| Crystal | Symmetry | System | Method | Remark | Result |
|---|---|---|---|---|---|
| hydroxylated (101) face of α-cristobalite SiO2 with 4.9 OH nm⁻² present as single silanols | - | band of the Si-O stretch of O bonded to Hf and Si (mixed with the Hf-O stretch of O bonded to Hf and Si; one mode per cell) at the reacting site before the step O-HfCl3* + H2S → O-HfCl2(SH)* + HCl (earlier: HfCl4 binds at O-H and loses Cl as HCl), supercell cross-section 1.6 nm² | r2SCAN+rVV10 | not checked against measurements | surface-normal component of the infrared intensity per cell 340 km/mol |
| gaseous ZrI2 | - | name: zirconium diiodide | ωB97M-V//ωB97X-D3(BJ) | a ground state's spin is unsure | Zr 5s AO contribution to the excess-electron MO (optimized anion) 53 %; Zr 4d AO contribution to the excess-electron MO (optimized anion) 45 %; √⟨r²⟩ of the excess-electron orbital at the anion's equilibrium structure 2.1 Å |
| the reaction Al(CH3CH(CH2)CH3)F* → AlF* + CH3CH(CH2)CH3* on Al-terminated Al3Ti(110) | - | - | harmonic transition-state theory on optB88-vdW//rev-vdW-DF2 | the same calculation in rev-vdW-DF2 missed its lab check on barriers | log10 of the rate constant of the forward reaction in s⁻¹ at 200 °C 7.3; log10 of the rate constant of the forward reaction in s⁻¹ at 300 °C 8.4; log10 of the rate constant of the forward reaction in s⁻¹ at 400 °C 9.0; 300 °C reverse rate constant per site at unit coverages, log10(k/s⁻¹) 12.9 |
| 4H-carborundum | No. 186 | In-on-C substitution (In(C)), lattice site of multiplicity 2 and Wyckoff letter b, bonded to 4 Si, bond lengths averaging 1.88 Å | G0W0@r2SCAN + r2SCAN relaxation energies | the host's gap may be too narrow; not converged with the cell's size; not checked against measurements | transition level ε(0/-1) measured from the VBM 2.23 eV |
| amorphous InGaZnO4 (cooled at 3 K/ps) | - | O atom (bonded to 3 In and 1 Ga; 3.26 Å from the defect) at interstitial H (charge +1; as a hydroxyl; nearest metals Zn at 2.3 Å, In at 2.7 Å, In at 2.7 Å, In at 2.8 Å and Zn at 3.0 Å) | LAK on r2SCAN geometries | such values missed their lab check; a learned potential made the glass | electric quadrupole coupling constant C_Q of the O-17 nucleus -2.88 MHz |
| vacant O site in amorphous Ga–Zn oxide (Ga:Zn = 1:5) | - | independent structural model 2 with 150 atoms | HSE06 + transition-state theory with r2SCAN prefactors | a learned potential made the glass; not checked against measurements | Arrhenius Ea of defect diffusivity D, charge +2, 100–400 °C 1.73 eV; log10 of the frequency factor D0 for diffusion in cm²/s, charge +2, 100–400 °C -1.0 |
| gaseous AsHMe2 | - | name: dimethylarsine | r2SCAN-D4//ωB97X-D3(BJ) | - | adiabatic ionization energy 8.32 eV |
| MoS2 monolayer | - | one impact of a neutral 5 eV Cl atom, normal incidence, impact parameters 1.44 and 1.89 Å to two top-layer S atoms, slab at 0 K, depth measured from the topmost host atom, positive inward | r2SCAN molecular dynamics | one trajectory, not a mean | depth coordinate of the projectile at time 89.7 fs -1.70 Å; depth coordinate of the projectile at time 108.2 fs -2.33 Å; depth coordinate of the projectile at time 127.2 fs -2.94 Å; depth coordinate of the projectile at time 147.3 fs -3.56 Å |
| gas-phase dissociative electron attachment e⁻ + Si(OH)3(OEt) → Si(OH)2(OEt)⁻ + OH | - | - | CCSD(T)//ωB97X-D3(BJ) | not checked against measurements | 0 K thermochemical threshold energy 4.53 eV |
| anatase-structured TiO2–ZrO2 ordered as a (001) superlattice | - | P21/m phase, 2/2 cation-layer periodicity, no external stress | r2SCAN+rVV10 | not checked against measurements | proportion of the valence band edge derived from oxygen states 0.96; proportion of the conduction band edge derived from titanium states 0.91; proportion of the conduction band edge derived from oxygen states 0.08 |
| Si(CH3)3(OC(CF3)(CHC(CF3)(O))) adsorbed on Ir(111) | - | - | rev-vdW-DF2 | - | nearest surface Ir distance from adsorbate C 2.14 Å; nearest surface Ir distance from adsorbate O 2.04 Å; d_max(C-Si) within the adsorbate 1.87 Å; d(Si–O) in the adsorbate 1.75 Å; d_max(O-C) within the adsorbate 1.39 Å; d_max(C-C) within the adsorbate 1.54 Å |
| reaction ICN(g) → CI(g) + N(g) | - | parent molecule: cyanogen iodide | B2GP-PLYP-D3(BJ)//ωB97X-D3(BJ) | not checked against measurements | ΔE_diss(0 K) 8.31 eV |